Calculations on the band of the symmetric C-H stretch of CH2 bonded to C and N (2 modes per cell) at the reacting site before the step O-SiH2(NEt2)* + H2O → O-SiH2(OH)* + HNEt2 (earlier: SiH2(NEt2)2 binds at O-H and loses NEt2 as HNEt2) on amorphous InGaZnO4 with a surface OH density of 6.9 nm⁻² (1.2 nm² cell) with rev-vdW-DF2 (remark: one small patch, and a learned potential made the glass) yield a mean length of the bonds involved in the stretch of 1.106 angstrom. Calculations on the band of the Si-O stretch of OH bonded to Si (the higher in wavenumber of 2 such; one mode per cell) at the reacting site before the step Al-O-H* + Hf(NMe2)4 → Al-O-Hf(NMe2)3* + HNMe2 (earlier: AlMe3 monomer binds at O-H and loses Me as CH4, then H2O replaces the grafted group's Me with OH, releasing CH4 (twice)) on low-cristobalite SiO2(101) (single-silanol coverage: 4.9 nm⁻²) (1.6 nm² cell) with rev-vdW-DF2 yield a mean length of the bonds involved in the stretch of 1.624 angstrom. Calculations on the band of the C-B stretch of BH2 bonded to C and Si (mixed with the Si-C stretch of C bonded to B and three Si; one mode per cell) at the reacting site after the step BH3(g) → BH2* + H* (at the two atoms of one dimer (bare Si and bare C)) on pristine Si(001)(2×1) (2.4 nm² cell) with r2SCAN+rVV10 (remark: the product may have lower forms) yield a mean length of the bonds involved in the stretch of 1.557 angstrom, a Cartesian IFC between the bonded atoms in the bond direction of 18.1 eV/Å² and a relative contribution of the named vibration to the band of 62 %. Calculations on the band of the antisymmetric Hf-O stretch of O bonded to four Hf (mixed with the symmetric Hf-O stretch of OH bonded to two Hf; Hf-O stretch of O bonded to C and Hf; one mode per cell) at the reacting site after the step O-H* + Hf(OMe)4 → O-Hf(OMe)3* + MeOH on hydroxylated (-111) surface of monoclinic HfO2 with 2.3 terminal OH/nm² and 2.3 bridging OH/nm² (1.3 nm² cell) with DFT-PBEsol (remark: the product may have lower forms) yield a mean length of the bonds involved in the stretch of 2.141 angstrom. With rev-vdW-DF2, we obtain for the band of the Si-N stretch of NH bonded to Hf and Si (one mode per cell) at the reacting site after the step N-H* + Hf(NEtMe)4 → N-Hf(NEtMe)3* + HNEtMe on β-Si3N4(0001) with 6.0 NH2 and 6.0 NH per nm² (1.5 nm² cell) (remark: the product may have lower forms) a mean length of the bonds involved in the stretch of 1.718 angstrom. Calculations on the band of the Al-F stretch of F bonded to Al (the higher in wavenumber of 2 such; one mode per cell) on fluorinated α-Al2O3(1-102), with 8.2 terminal F and 8.2 bridging F per nm² (1.2 nm² cell) with r2SCAN+rVV10 yield a mean length of the bonds involved in the stretch of 1.625 angstrom and a Cartesian IFC between the bonded atoms in the bond direction of 31.3 eV/Å². With r2SCAN+rVV10, we obtain for the band of the antisymmetric W-F stretch of F bonded to Ru and W (the higher in wavenumber of 2 such; one mode per cell) at the reacting site before the step WF5* → WF4* + F* (earlier: WF6 dissociates at its bond to F) on clean (0001) surface of ruthenium (1.0 nm² cell) a mean length of the bonds involved in the stretch of 1.983 angstrom and a Cartesian IFC between the bonded atoms in the bond direction of 11.6 eV/Å². Calculations on the band of the C-H stretch of CH bonded to two C and Ir (the lower in wavenumber of 2 such; one mode per cell) at the reacting site after the step RuCp2 → Ru(C5H5)* + C5H5* on clean (111) surface of iridium (1.0 nm² cell) with r2SCAN+rVV10 (remark: the product may have lower forms) yield a mean length of the bonds involved in the stretch of 1.090 angstrom and a Cartesian IFC between the bonded atoms in the bond direction of 31.1 eV/Å². With rev-vdW-DF2, we obtain for the band of the Si-Cl stretch of Cl bonded to Si (one mode per cell) at the reacting site before the step Cl* + H* → HCl(g) (at neighbouring atoms of two dimers in one row (Si-Cl and Si-H)) on otherwise clean Si0.25Ge0.75(001)-2×1 (2.5 nm² cell) a mean length of the bonds involved in the stretch of 2.118 angstrom. Calculations on the band of the antisymmetric N-C stretch of CH3 bonded to N (one mode per cell) at the reacting site after the step SiMe3(NMe2) → SiMe3* + NMe2* on unpassivated Ge(100) reconstructed into asymmetric dimers with p(2×2) periodicity (1.3 nm² cell) with r2SCAN+rVV10 (remark: the product may have lower forms) yield a mean length of the bonds involved in the stretch of 1.452 angstrom and a Cartesian IFC between the bonded atoms in the bond direction of 20.2 eV/Å². With r2SCAN+rVV10, we obtain for the band of the antisymmetric C-H stretch of CH3 bonded to Si (6 modes per cell) at the reacting site after the step SiMe3(NMe2) → SiMe3* + NMe2* on W(110), with half a layer of O in threefold hollows (2×1) (1.1 nm² cell) (remark: the product may have lower forms) a mean length of the bonds involved in the stretch of 1.094 angstrom and a Cartesian IFC between the bonded atoms in the bond direction of 30.2 eV/Å².